Simulation summary

manganese iron germanide (MnFeGe₂) in P4/mmm, -2.25% biaxial strain in the (100) plane by PBEsol+SOC => magnetic moment 0.16 Bohr magnetons per atom
lead cadmium beryllium selenide (Pb₂CdBeSe₄) in P3m1 by optPBE-vdW => effective mass of electrons 0.75 m_e
Cu₄Pd₃Sn₃ intermetallic in P3m1 by r2SCAN => density 8.763 g cm⁻³, mean NN distance 2.507 Å, lattice parameter along the a axis 4.121 Å, unit cell dimension c 11.98 Å, avg. NN distance at the Pd site (10 neighbors) 2.828 Å
barium tin telluride (Ba₂SnTe₃) in C2/c, +1.5% biaxial strain in the (001) plane, other dimensions held by r2SCAN (remark: doubtful) => effective mass of electrons 0.34 m_e
Zr₆Ge₂N in P-31m, +2% biaxial strain in the (11-20) plane, other dimensions held by HSE06 => calculated band gap Eg 0.00 eV
AuSbSe in C2/m, at 6 GPa by MACE-MPA-0 (machine-learned potential) => volume 23.7 Å^3/atom
calcium scandium gold germanide (CaScAu₂Ge₂) in P-3m1 by SCAN => calculated band gap Eg 0.00 eV
titanium niobium chromium nitride (Ti₂Nb₂CrN₅) in R3m by MACE-MPA-0 (machine-learned potential) => volume 9.9 Å^3/atom
VPd3 in P63/mmc, +1.5% biaxial strain in the (0001) plane by PBEsol => out-of-plane strain normal to (0001) -1.141 %
C4H6N4O3S2 in P-1, at 4 GPa by r²SCAN+D3(BJ) => effective mass of electrons 2.45 m_e
cadmium lead sulfide (Cd₄PbS₅) in R3m by HSE06 => calculated band gap Eg 2.14 eV
Ti₂CrMo intermetallic in P4/mmm by PBEsol => lowest optical-branch frequency at the BZ center (negative for an imaginary mode) 134.9 cm⁻¹
CdAg₂GeS₃Te in Cm by evGW0@r²SCAN => calculated band gap Eg 1.18 eV
C8H20AuF6N4P in C2/m, at 4 GPa by HSE06+D3 => d_max from Au to its first coordination shell 2.037 Å, (V − V0)/V0 -15.43 %
Ti₃Re₈Al intermetallic in P3m1, on the lattice of Ti3Mn8Al by r2SCAN => mean NN distance 2.435 Å, mean distance between the Re site and its first-shell neighbors 2.528 Å
Co4AgPd in P4/mmm by r2SCAN => DOS within ~0.2 eV of EF 0.746 states/eV per atom, spin polarisation near the Fermi level -64.80 %, largest local magnetic moment (spin contribution) 1.961 μ_B